| Formula | Theory | Remark | Adsorption energy from the free atom (negative if bound) [eV] |
|---|---|---|---|
| single yttrium adatom on bare TiN(111) ending in Ti | RPBE | the same calculation in r2SCAN+rVV10 missed its lab check on metal adatoms; the program warned about an electronic state; the slab's magnetism may be an artefact | -4.101 |
| isolated Au atom adsorbed on the basal plane of single-layer 1T-HfSe2 | r2SCAN+rVV10 | this method missed its lab check on metal adatoms; may depend on the cell and k-mesh | -1.539 |